DFT results

Compound	Symmetry	Method	Cell volume per atom [Å^3/atom]
CeRu2P2	I4/mmm, tetragonal	r²SCAN	16
Ta2Ru3	I4/mmm, tetragonal	PET-MAD-S 1.6 (machine-learned potential)	16
Sc5P4Se	I4/m, tetragonal	r²SCAN	19
HfH2S2	C2/m, monoclinic	BEEF-vdW	21
MoOCl4	I4	vdW-DF-C09	21
Co2RuNiCu3	Fmm2, orthorhombic	MACE-MPA-0 (machine-learned potential)	12
La2AsSe	P4/mmm, tetragonal	r²SCAN	29
ScHfIr2	Immm, orthorhombic	HSE06	17
ordered Ba0.5Sr1.5PdAg3Ga4	Fmm2, orthorhombic	PET-MAD-S 1.6 (machine-learned potential)	22
MgLaNi2Si2	P-3m1, trigonal	SevenNet-l3i5 (machine-learned potential)	17
Zr3Mn3Ir3SiGe2	Imm2, orthorhombic	r²SCAN	15
TiRhPtPd	P-1	PBEsol	14